Computed values

Q: What does rev-vdW-DF2 give for a single Br-for-Ta substitution 4.0 Å under the terminating Al plane of Al3Ta(110) (Br moves off-site on relaxation)?
A: The height h of Br above the top atoms of the bare surface is -3.74 Å, the displacement Δr of Br from its nominal lattice site is 0.85 Å, the shortest d(Br–Al) is 2.50 Å, the QTAIM charge of Br is -1.24 e and the maximum host-atom displacement is 0.33 Å.

Task: estimate the rev-vdW-DF2 result for Br in place of one N atom in the top plane of the TiN(100) surface (Br moves off-site on relaxation).
Answer: height h of Br above the top atoms of the bare surface 1.69 Å, displacement Δr of Br from its nominal lattice site 1.69 Å, shortest d(Br–Ti) 2.88 Å, shortest d(Br–N) 3.42 Å, QTAIM charge of Br -0.70 e and maximum host-atom displacement 0.13 Å

Task: estimate the rev-vdW-DF2 result for one Br atom filling a single Sc vacancy 4.9 Å beneath the Al/Sc-terminated (111) facet of Al3Sc (Br moves off-site on relaxation).
Answer: height h of Br above the top atoms of the bare surface -4.26 Å, displacement Δr of Br from its nominal lattice site 0.93 Å, shortest d(Br–Al) 2.55 Å, shortest d(Br–Sc) 3.04 Å, QTAIM charge of Br -1.20 e and maximum host-atom displacement 0.40 Å

Task: estimate the rev-vdW-DF2 result for Br substituting for one Ti atom at a depth of 2.2 Å in Ti(0001) (remark: magnetic, but relaxed without spin).
Answer: height h of Br above the top atoms of the bare surface -2.46 Å, displacement Δr of Br from its nominal lattice site 0.45 Å, shortest d(Br–Ti) 2.58 Å, QTAIM charge of Br -1.17 e and maximum host-atom displacement 0.65 Å